Relaxed structures from a DFT study of Ge on Si's site near the interface of HfO2/SiO2 on Si(001)

They can include metastable forms and reference structures, such as a clean host or a free molecule. Learned potentials proposed many of the starting structures, and made any amorphous part.

A periodic cell (GeH4Hf33O130Si121), relaxed in HSE06:
289
Lattice="10.8885 0 0 0 10.8885 0 1.0762 -0.3654 37.9438" pbc="T T T"
O 2.832 2.736 0.178
O 8.292 8.129 0.217
Si 9.457 9.26 0.247
Si 4.024 3.844 0.284
Si 1.583 1.724 0.428
Si 1.999 7.053 0.356
Si 4.085 9.401 0.435
Si 7.191 6.971 0.489
Si 7.502 1.797 0.567
Si 9.164 3.582 0.621
Si 0.232 8.148 1.538
Si 2.813 0.062 1.641
Si 8.48 0.022 1.711
Si 5.663 2.782 1.657
Si 3.019 5.471 1.712
Si 5.619 8.198 1.744
Si 8.293 5.395 1.808
Si 0.086 2.769 1.859
Si 4.254 1.399 2.993
Si 9.766 6.814 3.003
Si 1.502 9.544 3.008
Si 7.016 9.59 3.046
Si 1.542 4.179 3.071
Si 4.318 6.82 3.134
Si 9.757 1.312 3.204
Si 6.902 4.121 3.163
Si 5.613 0.05 4.393
Si 2.908 2.768 4.387
Si 0.195 5.515 4.447
Si 2.889 8.213 4.396
Si 8.385 8.191 4.375
Si 0.234 -0.029 4.506
Si 8.323 2.733 4.451
Si 5.624 5.489 4.543
Si 1.58 1.406 5.801
Si 6.947 1.399 5.799
Si 4.225 4.114 5.818
Si 9.704 4.129 5.787
Si 1.537 6.88 5.797
Si 7.033 6.87 5.813
Si 9.705 9.53 5.811
Si 4.257 9.578 5.775
Si 8.335 0.041 7.125
Si 11.075 2.77 7.143
Si 2.884 5.512 7.146
Si 5.637 8.231 7.147
Si 2.925 0.059 7.18
Si 5.599 2.765 7.169
Si 8.367 5.495 7.184
Si 11.066 8.201 7.187
Si 9.685 1.409 8.49
Si 6.966 4.13 8.519
Si 1.53 4.165 8.504
Si 4.26 6.861 8.502
Si 1.536 9.583 8.527
Si 6.991 9.603 8.514
Si 4.264 1.428 8.57
Si 9.709 6.863 8.572
Si 11.023 0.046 9.861
Si 5.663 0.073 9.899
Si 2.885 2.838 9.885
Si 8.323 2.758 9.87
Si 5.604 5.498 9.874
Si 11.081 5.496 9.906
Si 2.925 8.235 9.877
Si 8.333 8.26 9.903
Si 1.478 1.454 11.159
Si 9.674 4.129 11.212
Si 1.56 6.885 11.246
Si 6.938 6.893 11.216
Si 4.312 9.595 11.234
Si 6.998 1.419 11.311
Si 4.26 4.173 11.296
Si 9.667 9.631 11.309
Si 2.93 0.164 12.437
Si 8.329 5.548 12.514
Si 10.968 2.72 12.57
Si 11.088 8.262 12.588
Si 5.628 2.79 12.655
Si 2.918 5.577 12.658
Si 5.636 8.231 12.665
Si 8.302 0.069 12.77
Si 1.487 4.111 13.799
Si 1.608 9.716 13.784
Si 6.982 4.24 13.929
Si 9.698 6.884 13.893
Si 4.242 1.395 13.968
Si 4.208 6.984 14.113
Si 9.637 1.458 14.156
Si 6.962 9.552 14.161
Si 10.868 5.282 15.104
Si 0.515 0.306 15.228
Si 2.622 2.61 15.16
Si 3.232 8.864 15.241
Si 5.885 5.822 15.281
Si 5.062 10.47 15.255
Si 8.519 3.212 15.37
Si 8.234 7.924 15.421
O 1.553 1.486 15.674
O 9.741 4.242 15.756
O 7.046 6.861 15.764
H 0.764 5.961 16.157
O 3.116 3.387 16.502
O 11.182 10.345 16.608
H 5.349 0.001 16.657
O 5.394 5.181 16.7
O 2.464 8.73 16.712
O 7.652 2.91 16.759
O 8.984 8.157 16.873
Si 1.305 9.502 17.573
Si 2.65 3.582 18.038
O 10.112 6.019 18.022
O 1.098 4.107 18.059
Si 9.83 7.607 18.149
Si 5.204 5.314 18.275
O 11.229 8.408 18.29
Si 7.759 3.07 18.364
O 9.264 3.607 18.615
O 2.068 10.465 18.617
O 3.78 4.623 18.651
Si 10.575 4.618 18.706
O 2.764 2.169 18.794
O 6.532 4.294 18.938
O 5.45 6.766 18.924
O 7.286 1.726 19.101
O 8.927 7.791 19.51
Si 2.108 0.904 19.572
O 11.439 1.29 19.845
O 6.672 9.981 19.826
Si 7.455 0.483 20.221
O 9.091 0.331 20.308
O 10.844 4.82 20.26
Hf 6.019 8.106 20.405
O 2.885 0.628 20.932
Ge 6.552 4.535 20.85
Si 10.381 0.999 21.01
Si 9.094 7.877 21.129
O 8.037 3.849 21.222
O 6.532 6.217 21.237
O 5.107 3.757 21.351
O 3.399 5.745 21.543
O 4.452 8.157 21.629
O 7.031 1.014 21.663
O 7.616 8.305 21.744
O 10.226 8.779 21.68
O 10.171 2.364 21.924
Hf 9.882 4.401 21.886
O 9.216 6.416 21.878
O 1.769 7.848 21.877
O 2.738 3.146 22.235
Si 3.827 4.314 22.177
Si 3.184 7.223 22.175
O 10.974 0.16 22.264
O 4.96 10.64 22.719
Hf 3.261 0.979 22.859
Hf 0.747 9.167 23.039
O 11.375 4.825 23.179
Hf 7.578 6.62 23.247
O 2.587 9.924 23.379
Hf 6.456 0.848 23.55
O 4.924 2.134 23.745
O 6.501 4.964 23.668
O 1.585 1.721 23.783
O 3.811 4.646 23.797
O 3.427 7.239 23.846
Hf 10.467 1.46 23.929
O 8.911 4.822 23.909
O 8.413 1.957 23.982
O 5.926 7.539 23.989
Hf 4.537 9.181 24.026
Hf 1.883 3.73 24.209
O 11.523 7.728 24.52
O 8.765 7.365 24.717
O 10.657 10.526 24.7
Hf 10.451 5.96 24.756
O 6.303 10.063 24.796
Hf 7.538 3.56 24.918
Hf 5.074 5.881 24.904
O 3.757 0.418 25.153
O 11.005 3.047 25.251
O 1.405 5.449 25.5
O 6.605 1.586 25.609
O 5.652 4.032 25.81
O 2.74 2.986 25.928
Hf 2.189 7.301 25.905
O 3.726 8.744 25.908
Hf 4.615 2.206 25.951
O 6.734 6.206 26.259
O 3.789 6.022 26.435
O 8.623 9.675 26.499
O 9.788 5.949 26.612
Hf 8.302 7.518 26.743
Hf 10.531 10.38 26.742
Hf 6.819 10.573 26.711
O 8.012 3.671 26.842
O 1.266 9.048 26.805
Hf 3.037 10.404 26.844
O 1.471 0.723 26.862
O 9.952 1.409 27.001
Hf 0.949 2.659 27.141
O 4.805 0.617 27.403
O 6.5 8.73 27.544
Hf 6.506 4.788 27.776
O 1.949 6.889 28.005
O 9.95 7.862 28.038
O 5.033 3.233 28.068
O 7.355 0.971 28.203
O 10.394 3.861 28.196
Hf 8.876 2.431 28.335
O 2.287 3.733 28.313
Hf 3.294 5.482 28.421
O 7.99 6.079 28.499
Hf 9.923 5.8 28.747
O 5.201 6.219 28.788
O 2.779 9.627 28.824
O 10.632 10.279 28.84
Hf 11.708 8.463 28.938
Hf 5.663 1.652 29.204
O 0.948 1.82 29.349
O 7.284 3.379 29.367
Hf 5.771 8.198 29.356
O 5.432 10.367 29.716
O 3.75 1.413 29.88
O 11.096 6.874 30.087
O 9.289 1.834 30.24
Hf 2.395 2.902 30.188
O 2.975 5.04 30.338
O 7.366 8.121 30.367
Hf 3.588 10.266 30.485
Hf 10.901 0.441 30.552
O 9.54 4.605 30.751
O 4.391 8.357 30.842
O 0.931 9.308 30.851
O 5.854 2.444 31.227
Hf 7.925 3.192 31.352
O 1.959 0.797 31.598
O 1.085 3.662 31.615
Si 7.727 8.352 31.922
Si 10.599 4.45 31.951
O 3.516 3.325 32.061
O 7.093 4.869 32.083
Hf 11.182 7.814 32.11
O 2.413 7.161 32.243
O 9.192 7.796 32.163
O 9.897 0.051 32.255
O 7.492 9.898 32.303
Hf 2.535 5.139 32.427
Si 4.844 2.545 32.506
O 7.835 1.662 32.597
O 11.258 5.766 32.597
O 3.247 9.789 32.664
O 6.529 7.54 32.757
Si 8.429 0.204 32.904
O 4.271 1.075 32.905
O 4.755 5.9 32.936
Hf 4.085 7.898 32.926
Si 2.768 0.423 32.979
O 9.822 3.542 33.078
Si 6.402 5.887 33.091
O 5.439 3.267 33.845
O 11.193 8.666 33.908
O 1.952 0.723 34.309
O 2.461 5.18 34.395
O 8.27 0.038 34.532
O 7.207 5.792 34.508
Si 10.014 3.395 34.731
O 3.443 7.591 34.789
O 11.531 2.83 35.094
O 8.818 2.465 35.248
O 9.279 7.414 35.245
O 3.5 2.479 35.347
O 9.646 4.861 35.296
Si 10.769 8.098 35.346
Si 1.973 1.893 35.444
Si 5.121 2.751 35.372
Si 2.469 6.433 35.412
Si 7.83 1.211 35.549
O 6.22 1.541 35.519
Si 8.501 6.015 35.475
O 11.853 6.96 35.716
O 5.433 3.756 36.623
O 10.805 9.179 36.594
O 1.876 1.217 36.917
O 2.893 5.895 36.892
O 7.876 5.977 36.977
O 8.163 0.777 37.063
H 10.723 3.639 37.236
H 5.807 9.621 37.175
O 4.073 7.913 37.9

A periodic cell (GeH4Hf33O130Si121, charge -1, net moment 1 μB), relaxed in HSE06:
289
Lattice="10.8885 0 0 0 10.8885 0 1.0762 -0.3654 37.9438" pbc="T T T"
O 2.888 2.725 0.191
O 8.351 8.114 0.24
Si 4.064 3.852 0.293
Si 9.495 9.266 0.263
Si 1.628 1.726 0.44
Si 2.038 7.053 0.369
Si 4.14 9.391 0.426
Si 7.232 6.973 0.509
Si 7.541 1.799 0.58
Si 9.213 3.575 0.626
Si 0.282 8.154 1.541
Si 2.869 0.054 1.627
Si 8.526 0.022 1.715
Si 5.711 2.791 1.662
Si 3.065 5.47 1.717
Si 8.345 5.389 1.807
Si 5.67 8.202 1.752
Si 0.138 2.768 1.867
Si 4.314 1.385 2.979
Si 9.827 6.802 2.993
Si 1.568 9.534 3
Si 7.076 9.581 3.046
Si 1.602 4.167 3.069
Si 4.379 6.808 3.128
Si 9.821 1.297 3.198
Si 6.964 4.111 3.164
Si 5.675 0.038 4.38
Si 8.391 2.715 4.436
Si 2.972 2.75 4.371
Si 0.258 5.501 4.434
Si 2.955 8.198 4.382
Si 8.45 8.176 4.362
Si 0.301 -0.044 4.492
Si 5.686 5.479 4.534
Si 1.652 1.384 5.78
Si 7.025 1.374 5.777
Si 4.294 4.092 5.797
Si 9.778 4.103 5.764
Si 7.105 6.849 5.796
Si 1.612 6.857 5.775
Si 9.78 9.507 5.789
Si 4.331 9.554 5.753
Si 3.002 0.033 7.147
Si 8.411 0.012 7.1
Si 0.262 2.744 7.118
Si 5.684 2.745 7.129
Si 2.956 5.487 7.124
Si 5.712 8.208 7.124
Si 8.443 5.464 7.151
Si 0.255 8.172 7.154
Si 4.362 1.397 8.513
Si 9.767 1.377 8.458
Si 1.607 4.132 8.478
Si 7.052 4.097 8.483
Si 4.346 6.825 8.472
Si 9.795 6.822 8.524
Si 1.623 9.543 8.482
Si 7.077 9.566 8.489
Si 11.112 -0.001 9.805
Si 8.404 2.725 9.835
Si 3.003 2.807 9.82
Si 5.702 5.465 9.838
Si 3.01 8.199 9.836
Si 5.749 0.048 9.853
Si 11.148 5.46 9.874
Si 8.422 8.199 9.857
Si 1.61 1.401 11.052
Si 4.372 4.128 11.248
Si 9.736 4.1 11.186
Si 1.645 6.84 11.193
Si 7.043 6.837 11.194
Si 4.413 9.555 11.175
Si 9.764 9.561 11.24
Si 7.083 1.384 11.272
Si 3.027 0.112 12.367
Si 11.116 2.672 12.423
Si 11.174 8.201 12.542
Si 5.734 2.762 12.636
Si 3.029 5.54 12.581
Si 8.383 5.484 12.55
Si 5.748 8.205 12.604
Si 8.394 -0.014 12.671
Si 1.606 4.054 13.683
Si 1.727 9.641 13.709
Si 4.342 1.331 13.893
Si 9.828 1.353 13.922
Si 9.801 6.833 13.879
Si 7.046 4.168 14.017
Si 4.318 6.953 14.017
Si 7.081 9.497 14.123
Si 11.008 5.204 15.019
Si 0.619 0.214 15.132
Si 2.702 2.535 15.05
Si 8.76 3.015 15.165
Si 3.358 8.818 15.166
Si 5.176 10.426 15.191
Si 5.895 5.826 15.326
Si 8.335 7.861 15.424
O 1.627 1.42 15.562
O 9.903 4.115 15.598
O 7.14 6.801 15.716
H 0.928 5.833 16.082
O 3.161 3.32 16.389
O 8.172 2.306 16.505
O 11.28 10.266 16.519
H 5.441 -0.032 16.592
O 2.599 8.717 16.636
O 5.141 5.576 16.746
O 9.047 8.084 16.887
Si 1.387 9.404 17.492
Si 2.712 3.405 17.947
O 6.674 3.9 17.89
O 10.214 5.904 17.882
Si 7.936 2.896 18.002
O 1.207 4.03 18.059
Si 9.948 7.478 18.111
O 11.361 8.251 18.145
Si 5.394 4.851 18.173
O 9.378 3.506 18.437
O 2.72 1.935 18.578
O 3.949 4.231 18.602
Si 10.642 4.523 18.63
O 2.032 10.311 18.649
O 7.411 1.748 18.963
O 5.877 5.802 19.393
Si 2.078 0.797 19.518
O 9.211 7.628 19.545
O 11.433 1.246 19.84
O 6.596 10.384 19.997
O 10.804 4.773 20.201
Si 7.449 0.855 20.304
O 9.029 0.484 20.464
O 2.895 0.628 20.874
Si 10.393 1.06 21.045
O 7.94 4.424 21.03
Ge 6.364 5.158 20.981
Si 9.105 7.769 21.145
O 5.138 3.976 21.434
O 7.472 7.761 21.505
Hf 6.097 9.313 21.532
O 6.88 1.578 21.615
O 3.313 5.837 21.667
Hf 9.803 4.452 21.827
O 9.976 8.903 21.783
O 10.142 2.431 21.931
O 1.624 7.838 22.01
O 4.331 8.265 21.968
O 9.397 6.483 22.133
O 2.721 3.2 22.219
Si 3.799 4.385 22.216
O 11.009 0.226 22.285
Si 3.077 7.293 22.338
O 4.925 10.634 22.673
Hf 3.168 1.01 22.804
O 7.39 10.061 22.752
Hf 11.483 9.201 23.09
O 11.297 4.811 23.193
Hf 7.577 6.608 23.38
O 2.469 9.966 23.353
Hf 6.612 0.837 23.48
O 4.798 2.05 23.708
O 1.557 1.787 23.774
O 6.445 4.988 23.812
O 3.776 4.656 23.862
Hf 10.437 1.511 23.95
O 8.422 2.017 24.001
O 8.837 4.842 23.984
O 3.297 7.26 24.035
O 5.882 7.56 24.021
Hf 1.833 3.783 24.214
Hf 4.322 9.258 24.18
O 11.436 7.783 24.614
O 10.62 10.583 24.741
Hf 10.408 5.991 24.755
O 8.706 7.416 24.793
Hf 7.48 3.575 25.017
Hf 5.012 5.923 24.986
O 5.99 10.139 25.012
O 3.587 0.341 25.138
O 10.966 3.058 25.284
O 6.59 1.641 25.55
O 1.341 5.463 25.517
Hf 4.525 2.178 25.713
O 2.689 2.998 25.947
O 5.564 4.014 25.95
Hf 2.107 7.313 26.006
O 3.631 8.767 26.069
O 6.671 6.264 26.333
O 3.729 6.043 26.514
O 8.56 9.748 26.508
O 9.755 5.997 26.638
Hf 6.758 -0.252 26.758
Hf 8.256 7.582 26.803
Hf 10.471 10.421 26.786
O 1.394 0.768 26.923
O 7.953 3.738 26.926
O 1.207 9.103 26.886
Hf 2.97 10.48 26.936
O 9.88 1.448 27.054
Hf 0.895 2.71 27.165
O 4.685 0.851 27.386
O 6.502 8.793 27.607
Hf 6.466 4.897 27.885
O 1.894 6.892 28.081
O 9.914 7.927 28.058
O 7.224 1.117 28.223
O 10.341 3.899 28.233
Hf 8.823 2.48 28.385
O 2.19 3.788 28.353
O 4.868 3.65 28.476
Hf 3.33 5.47 28.488
O 7.977 6.154 28.563
Hf 9.91 5.847 28.752
O 5.176 6.378 28.859
O 2.715 9.69 28.905
O 10.573 10.321 28.888
Hf 11.673 8.504 28.98
Hf 5.554 1.855 29.202
O 0.891 1.862 29.411
O 7.256 3.457 29.425
Hf 5.749 8.305 29.411
O 5.362 10.443 29.682
O 3.694 1.479 29.927
O 11.024 6.925 30.135
Hf 2.338 2.961 30.215
O 9.224 1.856 30.288
O 2.885 5.103 30.396
O 7.352 8.196 30.418
Hf 3.566 10.334 30.538
Hf 10.856 0.475 30.591
O 9.51 4.619 30.805
O 4.384 8.45 30.924
O 11.76 9.345 30.9
O 5.829 2.467 31.265
Hf 7.893 3.222 31.395
O 1.92 0.821 31.645
O 1.054 3.68 31.685
Si 10.568 4.473 32.001
Si 7.695 8.404 31.975
O 3.495 3.376 32.088
O 7.063 4.907 32.125
Hf 11.141 7.843 32.137
O 9.153 7.846 32.242
O 9.861 0.093 32.306
O 2.381 7.2 32.285
O 7.446 9.948 32.36
Si 4.811 2.58 32.531
Hf 2.498 5.175 32.462
O 11.225 5.796 32.639
O 7.801 1.71 32.673
O 3.208 9.825 32.734
O 6.498 7.582 32.803
Si 8.396 0.248 32.949
O 4.23 1.113 32.933
Si 2.727 0.455 33.02
O 4.729 5.939 32.984
Hf 4.05 7.939 32.965
O 9.799 3.567 33.136
Si 6.375 5.93 33.127
O 5.422 3.289 33.871
O 11.192 8.688 33.946
O 1.921 0.763 34.354
O 2.431 5.202 34.437
O 7.193 5.83 34.542
O 8.261 0.063 34.578
Si 10 3.424 34.779
O 3.418 7.621 34.841
O 11.519 2.866 35.148
O 8.811 2.494 35.318
O 9.636 4.891 35.342
O 9.271 7.445 35.285
O 3.492 2.515 35.385
Si 5.114 2.778 35.394
Si 2.451 6.454 35.447
Si 10.766 8.12 35.375
Si 1.964 1.931 35.48
Si 8.49 6.046 35.501
Si 7.82 1.236 35.587
O 6.21 1.566 35.56
O 11.837 6.979 35.773
O 5.445 3.79 36.637
O 10.813 9.213 36.616
O 1.89 1.238 36.949
O 2.892 5.896 36.918
O 7.87 6 37.006
O 8.157 0.777 37.095
H 10.78 3.642 37.249
H 5.864 9.599 37.162
O 4.133 7.894 37.906

A periodic cell (GeH4Hf33O130Si121, charge -2), relaxed in HSE06:
289
Lattice="10.8885 0 0 0 10.8885 0 1.0762 -0.3654 37.9438" pbc="T T T"
O 2.899 2.712 0.22
Si 4.073 3.841 0.3
O 8.358 8.105 0.259
Si 9.503 9.255 0.256
Si 2.045 7.041 0.361
Si 4.15 9.38 0.432
Si 1.639 1.71 0.453
Si 7.236 6.964 0.511
Si 7.547 1.784 0.581
Si 9.221 3.561 0.635
Si 0.289 8.141 1.536
Si 2.879 0.04 1.637
Si 8.535 0.009 1.716
Si 5.72 2.778 1.668
Si 3.069 5.46 1.717
Si 8.349 5.376 1.809
Si 5.677 8.191 1.76
Si 0.144 2.752 1.877
Si 4.324 1.372 2.986
Si 9.835 6.789 2.992
Si 1.574 9.517 3.002
Si 7.086 9.569 3.05
Si 1.61 4.155 3.072
Si 4.383 6.795 3.131
Si 9.826 1.281 3.203
Si 6.972 4.098 3.169
Si 5.684 0.023 4.385
Si 2.979 2.736 4.375
Si 8.397 2.7 4.44
Si 0.264 5.487 4.436
Si 2.96 8.182 4.386
Si 8.457 8.161 4.364
Si 5.69 5.464 4.536
Si 0.308 10.827 4.494
Si 1.659 1.367 5.781
Si 7.032 1.359 5.781
Si 4.3 4.077 5.8
Si 9.786 4.086 5.766
Si 1.618 6.84 5.778
Si 7.111 6.833 5.797
Si 4.338 9.538 5.756
Si 9.787 9.49 5.792
Si 3.007 0.016 7.148
Si 8.418 -0.006 7.104
Si 0.268 2.725 7.12
Si 5.689 2.728 7.132
Si 2.962 5.47 7.127
Si 5.717 8.19 7.127
Si 8.448 5.445 7.152
Si 0.261 8.154 7.156
Si 4.367 1.379 8.514
Si 9.773 1.357 8.463
Si 1.614 4.113 8.479
Si 7.057 4.079 8.485
Si 4.352 6.807 8.477
Si 9.8 6.802 8.525
Si 1.63 9.524 8.484
Si 7.084 9.547 8.49
Si 11.118 -0.024 9.808
Si 8.407 2.704 9.837
Si 3.009 2.788 9.821
Si 5.709 5.446 9.841
Si 3.014 8.18 9.84
Si 5.754 0.029 9.851
Si 11.152 5.438 9.872
Si 8.428 8.177 9.857
Si 1.616 1.38 11.051
Si 4.378 4.108 11.249
Si 9.74 4.08 11.185
Si 1.647 6.817 11.194
Si 7.052 6.817 11.197
Si 4.42 9.537 11.177
Si 9.77 9.534 11.243
Si 7.086 1.36 11.272
Si 3.034 0.095 12.369
Si 11.115 2.646 12.417
Si 5.74 2.741 12.635
Si 3.032 5.52 12.58
Si 8.394 5.464 12.555
Si 5.754 8.186 12.604
Si 11.175 8.17 12.55
Si 8.396 -0.043 12.67
Si 1.605 4.03 13.671
Si 1.736 9.612 13.701
Si 4.347 1.318 13.899
Si 9.829 1.323 13.916
Si 9.805 6.806 13.902
Si 7.055 4.145 14.013
Si 4.326 6.932 14.012
Si 7.091 9.468 14.129
Si 2.692 2.517 15.049
Si 11.015 5.168 15.03
Si 0.618 0.177 15.122
Si 8.759 2.978 15.166
Si 3.375 8.805 15.161
Si 5.19 10.411 15.185
Si 5.891 5.789 15.322
O 1.625 1.386 15.535
Si 8.332 7.829 15.453
O 9.915 4.067 15.588
O 7.131 6.77 15.718
H 0.958 5.785 16.08
O 3.106 3.315 16.383
O 8.16 2.26 16.489
O 11.28 10.229 16.504
H 5.452 -0.053 16.588
O 2.633 8.733 16.632
O 5.102 5.503 16.699
O 9.034 8.06 16.912
Si 1.393 9.377 17.488
O 6.599 3.819 17.839
O 10.184 5.85 17.807
Si 7.871 2.842 17.989
Si 2.666 3.384 17.951
O 1.147 3.976 18.065
Si 9.971 7.421 18.107
O 11.399 8.171 18.07
Si 5.359 4.819 18.164
O 9.294 3.485 18.444
O 2.697 1.899 18.545
O 3.895 4.226 18.587
Si 10.577 4.489 18.621
O 1.988 10.289 18.66
O 7.36 1.676 18.933
O 5.877 5.823 19.288
Si 2.051 0.788 19.521
O 9.335 7.548 19.574
O 11.411 1.26 19.827
O 6.577 10.347 20.058
O 10.706 4.789 20.175
Si 7.425 0.829 20.313
O 9.015 0.491 20.442
O 2.876 0.634 20.867
Si 10.364 1.092 21.036
Ge 6.078 5.566 21.075
Si 9.274 7.8 21.175
O 5.11 4.05 21.357
O 7.834 4.914 21.402
O 7.668 7.852 21.507
O 6.89 1.614 21.6
O 10.126 9.022 21.639
Hf 6.158 9.243 21.599
O 3.243 5.845 21.68
Hf 9.737 4.497 21.846
O 10.074 2.473 21.888
O 1.625 7.87 22.024
O 4.298 8.313 21.991
O 2.72 3.205 22.215
Si 3.8 4.391 22.197
O 11.01 0.304 22.29
O 9.631 6.599 22.26
Si 3.068 7.307 22.349
O 4.945 10.645 22.672
Hf 3.178 1.04 22.796
O 7.422 10.108 22.776
Hf 11.507 9.26 23.08
O 11.287 4.788 23.168
Hf 7.556 6.455 23.181
O 2.474 10.01 23.351
Hf 6.609 0.867 23.463
O 4.794 2.077 23.701
O 1.568 1.813 23.778
Hf 10.438 1.553 23.937
O 3.782 4.669 23.854
O 6.434 4.925 23.903
O 8.424 2.02 24.009
O 8.855 4.801 23.961
O 3.288 7.278 24.045
O 5.897 7.54 23.972
Hf 1.835 3.815 24.203
Hf 4.326 9.267 24.164
Hf 10.388 6.065 24.639
O 11.425 7.859 24.607
O 8.626 7.364 24.709
O 10.626 10.63 24.739
Hf 7.498 3.574 25.04
Hf 5.03 5.953 24.978
O 5.979 10.146 25.014
O 3.587 0.369 25.14
O 10.969 3.065 25.291
O 6.583 1.657 25.543
O 1.313 5.514 25.458
Hf 4.517 2.214 25.703
O 2.682 3.029 25.95
O 5.562 4.018 26.031
Hf 2.093 7.332 25.984
O 3.628 8.786 26.061
O 6.624 6.303 26.375
O 3.709 6.056 26.507
O 8.557 9.76 26.454
O 9.742 6.03 26.558
Hf 6.772 -0.23 26.734
Hf 8.242 7.581 26.691
Hf 10.465 10.425 26.768
O 1.392 0.783 26.936
O 1.217 9.132 26.881
Hf 2.977 10.503 26.921
O 7.956 3.76 26.954
O 9.873 1.453 27.067
Hf 0.891 2.723 27.148
O 4.672 0.898 27.393
O 6.496 8.836 27.603
Hf 6.451 4.912 27.897
O 9.928 7.961 27.983
O 1.857 6.893 28.066
O 7.218 1.134 28.221
O 10.341 3.92 28.222
O 2.177 3.81 28.348
Hf 8.822 2.496 28.386
O 4.842 3.688 28.549
Hf 3.321 5.493 28.47
O 7.995 6.153 28.547
Hf 9.923 5.89 28.653
O 5.16 6.411 28.868
O 2.72 9.69 28.899
O 10.568 10.336 28.889
Hf 11.665 8.525 28.956
Hf 5.544 1.864 29.198
O 0.889 1.881 29.433
O 7.243 3.453 29.439
Hf 5.753 8.333 29.393
O 5.35 10.462 29.691
O 3.684 1.486 29.943
O 10.978 6.957 30.113
Hf 2.346 2.986 30.199
O 9.213 1.846 30.294
O 2.855 5.138 30.392
O 7.35 8.215 30.418
Hf 3.549 10.341 30.534
Hf 10.852 0.487 30.585
O 9.501 4.577 30.847
O 4.39 8.466 30.933
O 0.884 9.352 30.893
O 5.836 2.442 31.283
Hf 7.892 3.221 31.388
O 1.916 0.816 31.663
O 1.071 3.674 31.701
Si 10.577 4.456 32.018
Si 7.691 8.418 31.972
O 3.517 3.404 32.073
O 7.057 4.903 32.135
Hf 11.131 7.843 32.103
O 9.868 0.089 32.313
O 2.378 7.214 32.286
O 9.147 7.862 32.253
Hf 2.499 5.187 32.444
O 7.442 9.962 32.371
Si 4.812 2.588 32.534
O 11.228 5.8 32.623
O 7.824 1.726 32.705
O 6.502 7.589 32.807
O 3.22 9.834 32.756
Si 8.406 0.255 32.953
Si 2.724 0.459 33.032
O 4.214 1.141 32.974
O 4.732 5.949 32.992
Hf 4.052 7.949 32.951
Si 6.377 5.937 33.125
O 9.845 3.559 33.186
O 5.419 3.297 33.883
O 11.197 8.674 33.937
O 1.919 0.763 34.373
O 2.429 5.202 34.434
O 7.199 5.833 34.546
O 8.277 0.061 34.588
Si 10.021 3.423 34.814
O 3.425 7.625 34.847
O 11.536 2.868 35.206
O 9.277 7.441 35.298
O 3.502 2.507 35.421
O 8.835 2.489 35.363
Si 5.123 2.775 35.397
O 9.639 4.888 35.383
Si 2.459 6.455 35.435
Si 10.775 8.113 35.364
Si 1.976 1.922 35.501
Si 8.492 6.044 35.504
Si 7.834 1.233 35.591
O 6.224 1.569 35.57
O 11.848 6.981 35.789
O 10.814 9.206 36.615
O 5.453 3.781 36.651
O 2.902 5.89 36.912
O 1.906 1.214 36.968
O 7.863 6.005 37.012
O 8.153 0.759 37.105
H 5.876 9.59 37.172
H 10.8 3.639 37.269
O 4.143 7.885 37.918
